MACE-MPA-0 (machine-learned potential) predicts that Ba2AlTaO6 (P4/mmm) has a bulk modulus K of 148 GPa.
GGA-PBE gives Ti<sub>6</sub>CoCu (P-6m2) a volume per atom of 15.4 A^3/atom.
SevenNet-0 (machine-learned potential) gives MnGa<sub>4</sub> (Im-3m) (+3% uniaxial deformation along [111]) an energy relative to the unstrained structure of 3.905 meV/atom and an applied uniaxial stress (σ > 0 for tension) of 2.399 GPa.
GGA-PBE gives a sheet of WSSe (+0.8% biaxial strain in its plane) (remark: doubtful) an ionization potential (IP) of 5.07 eV.
PET-OMat-S+D3(BJ) (machine-learned potential) gives AlBN<sub>2</sub> (P-4m2) ((001) plane strained biaxially by -1.2%) an energy relative to the unstrained structure of 3.700 meV/atom and an average of the two in-plane principal stresses (tension taken as positive) of -6.276 GPa.
Stillinger-Weber (force field) gives ordered Cd<sub>0.2</sub>Zn<sub>0.8</sub>S (P3m1) a volume per atom of 20.7 A^3/atom.
PET-OMat-S (machine-learned potential) gives SnGeSb<sub>4</sub>Se<sub>8</sub> (Cm) (remark: without LO-TO splitting) a highest Γ-point phonon frequency of 205 cm⁻¹.
GGA-PBEsol gives RuFe<sub>2</sub>Pd (P4/mmm) (-1.6% uniaxial deformation along [100]) (remark: doubtful) a near-Fermi-level density of states (DOS, window half-width ≈ 0.4 eV) of 1.268 states/eV per atom, a largest single-site spin moment (m<sub>max</sub>) of 2.819 μ_B, an energy relative to the unstrained structure of 0.932 meV/atom and an applied uniaxial stress (σ > 0 for tension) of -1.317 GPa.
GGA-PBE predicts that Cr21Fe2C6 (Fm-3m) has a volume per atom of 10.1 A^3/atom.
GGA-PBEsol gives Ba<sub>2</sub>SrTi<sub>3</sub>O<sub>9</sub> (Cmmm) ((001) plane strained biaxially by -1.5%) a distance from oxygen to the furthest atom in its first coordination sphere of 1.996 Å and a lattice strain Δd/d<sub>0</sub> of the (001) planes of 1.067 %.
r²SCAN predicts that CoTiAl (F-43m) has a near-Fermi-level density of states (DOS, window half-width ≈ 0.2 eV) of 1.049 states/eV per atom and an average v<sub>F</sub> of 3.442 10⁵ m/s.
Stillinger-Weber (force field) predicts that Cd5S2SeTe2 (R3m) (-1.5% uniaxial strain along [0001]) (remark: without LO-TO splitting) has a highest Γ-point phonon frequency of 351 cm⁻¹.
r²SCAN predicts that Hf<sub>2</sub>TiGeO<sub>8</sub> (P2) (+0.75% uniaxial deformation along [001]) has an energy relative to the unstrained structure of 0.206 meV/atom and an applied uniaxial stress (σ > 0 for tension) of 0.871 GPa.
GGA-PBE gives Mn<sub>4</sub>GaAlC<sub>4</sub> (C2/m) (remark: not the ground state) a formation enthalpy of 0.28 eV atom⁻¹.
GGA-PBEsol gives MgNi<sub>3</sub>O<sub>4</sub> (R-3m) ((11-20) plane strained biaxially by +1.2%) a largest single-site spin moment (m<sub>max</sub>) of 1.260 μ_B, an energy relative to the unstrained structure of 2.439 meV/atom and an average of the two in-plane principal stresses (tension taken as positive) of 3.960 GPa.
PW91 predicts that ordered Ga<sub>0.8</sub>Al<sub>0.2</sub>P (I-4) (remark: doubtful: it includes the strain energy of another functional's geometry) has a formation enthalpy of -0.46 eV atom⁻¹.
GGA-PBE gives Cd<sub>3</sub>HgS<sub>2</sub>Se<sub>2</sub> (Pmm2) (remark: doubtful: the gap is so narrow that the bands may be inverted) a hole effective mass (harmonic mean over directions) of 0.103 m_0.
GGA-PBEsol gives Hf<sub>2</sub>ZrTiO<sub>8</sub> (P-42m) ((001) plane strained biaxially by -1.5%) (remark: without LO-TO splitting) a highest Γ-point phonon frequency of 742 cm⁻¹.
RPBE gives a two-dimensional crystal of PtSe<sub>2</sub> (in-plane strain: -2%, biaxial) an ionization potential (IP) of 5.50 eV.
PET-MAD-S 1.6 (machine-learned potential) gives MgZn<sub>2</sub>O<sub>3</sub> (Imm2) (-2% uniaxial deformation along [010]) a volume per atom of 11.7 A^3/atom.
PET-OMat-S (machine-learned potential) gives LaSi<sub>6</sub> (Cmcm) a volume per atom of 18.7 A^3/atom.
r²SCAN gives Rb<sub>12</sub>IClBr<sub>10</sub> (C2/m) (pressure: 1.5 GPa) a volume per atom of 33.0 A^3/atom.
r²SCAN gives MgRuP<sub>2</sub> (R3m) a formation enthalpy of -0.18 eV atom⁻¹.
r²SCAN predicts that YLuAl2O6 (P-3m1) (+1% biaxial strain in the (10-10) plane) has a volume per atom of 11.7 A^3/atom.